Calculated properties

Calculations on the third intermediate in the aqueous cleavage of the Si-O bond of Si(OSiH3)(OH)2-OSiH3 (a cluster model of SiO2) by acid hydrolysis with H3O⁺ (4 further explicit waters, etchant at 1 mol/L, associative path; at this point: adduct) with B3LYP-D4/C-PCM yield a Si-O distance (bond to the leaving group) of 1.883 Å.
Calculations on Si(OH)3-OSi(NH2)3 dissolved in water (bond at the dash intact, prior to any attack) with B3LYP-D4/C-PCM yield a Si-O distance (bond to the leaving group) of 1.632 Å.
With B3LYP-D4/C-PCM, we obtain for the second intermediate in the aqueous cleavage of the Si-O bond of Si(OSiH3)(OH)2-OH (a cluster model of SiO2) by water (3 further explicit waters, in pure water, associative path; at this point: adduct) a Si-O distance (bond to the leaving group) of 1.703 Å.
Calculations on the third transition state in the aqueous cleavage of the Si-O bond of SiF3-OTi(OH)3 (a cluster model of a silicate of Ti) by HF (3 further explicit waters, etchant at 1 mol/L, associative path; at this point: Si-O forms) with B3LYP-D4/C-PCM yield a Si-O distance (bond to the leaving group) of 1.712 Å, a magnitude of the imaginary frequency of 71 cm-1, a Si-O distance (forming bond) of 2.947 Å and an angle between the forming bond and the bond to the leaving group of 73 degrees.
With B3LYP-D4/C-PCM, we obtain for the third transition state in the aqueous cleavage of the Si-O bond of Si(C6H5)(OH)2-OSiH3 (a cluster model of a low-k film or a silane's monolayer) by HF (3 further explicit waters, etchant at 1 mol/L, associative path; at this point: Si-O breaks) a Si-O distance (bond to the leaving group) of 2.313 Å and a magnitude of the imaginary frequency of 127 cm-1.
With B3LYP-D4/C-PCM, we obtain for the first intermediate in the aqueous cleavage of the Si-O bond of Si(OH)F2-OH by water (3 further explicit waters, in pure water, associative path; at this point: adduct) a Si-O distance (bond to the leaving group) of 1.655 Å.
Calculations on the first intermediate in the aqueous cleavage of the Si-O bond of SiF3-OSn(OH)3 (a cluster model of a silicate of Sn) by OH⁻ (3 further explicit waters, etchant at 1 mol/L, associative path; at this point: adduct) with B3LYP-D4/C-PCM yield a Si-O distance (bond to the leaving group) of 1.630 Å.
Calculations on the third transition state in the aqueous cleavage of the Si-O bond of Si-OH at a corner of the cube Si8O12, whose other corners bear H (a cluster model of SiO2) by HF2⁻ (3 further explicit waters, etchant at 1 mol/L, associative path; at this point: Si-O breaks) with B3LYP-D4/C-PCM yield a Si-O distance (bond to the leaving group) of 2.312 Å and a magnitude of the imaginary frequency of 154 cm-1.
Calculations on the first intermediate in the aqueous cleavage of the Si-O bond of Si(OH)2-O in the ring Si(OH)2O(SiH2O)4 (a cluster model of SiO2) by HF with HCl (3 further explicit waters, etchant at 1 mol/L, its parts already together, associative path; at this point: adduct) with B3LYP-D4/C-PCM yield a Si-O distance (bond to the leaving group) of 1.776 Å, a Si-F distance (new bond) of 1.723 Å and an angle between the new bond and the bond to the leaving group of 178 degrees.
Calculations on the first intermediate in the aqueous cleavage of the Si-O bond of Si(OSiH3)F2-OSiH3 (a cluster model of SiO2) by acid hydrolysis with H3O⁺ (6 further explicit waters, etchant at 1 mol/L, associative path; at this point: adduct) with B3LYP-D4/C-PCM yield a Si-O distance (bond to the leaving group) of 1.638 Å.
Calculations on the second intermediate in the aqueous cleavage of the Si-O bond of Si(NH2)(OH)2-OSiH3 (a cluster model of silicon oxynitride) by two HF (3 further explicit waters, etchant at 1 mol/L, its parts already together, associative path; at this point: adduct) with B3LYP-D4/C-PCM yield a Si-O distance (bond to the leaving group) of 1.726 Å.
Calculations on the first intermediate in the aqueous cleavage of the Si-O bond of Si(NH2)3-OSiH3 (a cluster model of silicon oxynitride) by HF2⁻ with NH4⁺ (3 further explicit waters, etchant at 1 mol/L, its parts already together, associative path; at this point: adduct) with B3LYP-D4/C-PCM yield a Si-O distance (bond to the leaving group) of 1.683 Å, a Si-F distance (new bond) of 1.729 Å and an angle between the new bond and the bond to the leaving group of 92 degrees.
Calculations on the second transition state in the aqueous cleavage of the Si-O bond of Si(CH3)(OH)2-OSiH3 (a cluster model of a low-k organosilicate) by acid hydrolysis with H3O⁺ (6 further explicit waters, etchant at 1 mol/L, associative path; at this point: Si-O breaks) with B3LYP-D4/C-PCM yield a Si-O distance (bond to the leaving group) of 2.265 Å and a magnitude of the imaginary frequency of 125 cm-1.